DFT results

1. TiCoNiCu, (110) film, about 8 Å thick: GGA-PBEsol vacuum work function 4.60 eV
2. orthorhombic Co$_2$Ge$_2$Ni in Pmma, gold atom occupying a cobalt lattice site (AuCo) (10-fold site), 1 out of 12: MACE-MPA-0 (machine-learned potential) substitutional energy 1.36 eV
3. IrCoAl2 in P4/mmm, (110) surface, 6.2 Å film: r2SCAN meta-GGA γ$_{surf}$ 2.29 J/m2
4. trigonal CoFe$_5$ in P$\bar{3}$m1, (11$\bar{2}$0) surface plane, 5.9 Å thick film: HSE06 hybrid DFT (remark: doubtful: it includes the strain energy of another functional's geometry) γ$_{surf}$ 2.20 J/m2
5. monoclinic Rb$_2$S$_3$SeSrZn$_2$ in Cm: GGA-PBEsol (remark: doubtful) harmonic average of the effective mass of holes over crystal directions 0.924 mₑ
6. rhombohedral AsP in R$\bar{3}$m: rMS-RPBEl N(E) within ~0.4 eV of E$_F$ 0.155 states/eV per atom
7. rhombohedral GdMg$_2$Ni$_9$ in R$\bar{3}$m, neutral magnesium vacancy (VMg), 36-site supercell, all Δμ = 0 relative to the elemental phases: GGA-PBEsol formation enthalpy 2.75 eV
8. rhombohedral germanium telluride (GeTe) in R$\bar{3}$m, two-dimensional structure, 4-layer-thick film: MS1 (remark: doubtful) vacuum work function 4.10 eV; vs expt.: GeTe (R3m): work function 4.8 eV (2e+20 carriers per cm³, p-type, from Al-Al2O3-GeTe junction, tunnelling)
9. BeHgS2 in P-4m2, In substituting for Hg, 1 in 8: r2SCAN meta-GGA substitutional energy 0.21 eV
10. platinum digermanide (PtGe$_2$), thin (110)-oriented layer, ca. 11 Å thick, outermost platinum exchanged for iridium: rMS-RPBEl N(E) within ~0.2 eV of E$_F$ 0.452 states/eV per atom
11. rhombohedral Cl$_4$CuLi$_3$ in R3m: HLE16 relative permittivity ε$_r$ (electronic contribution, averaged over directions) 2.249, direction-averaged n(0) 1.500, birefringence Δn (n$_e$ − n$_o$) -0.014
12. HfZrNi2Ge4 in P4mm, Y substituting for Zr, 1 in 4: r2SCAN meta-GGA substitutional energy 0.07 eV